Within r2SCAN with core polarisation, the NV defect in diamond (charge state −1, back Si, 0.53% C-13, 10% Si-29) with strain components (0, 0, +1) in percent is found to have a C-13 Fermi contact constant AFC at C1 of 153 MHz.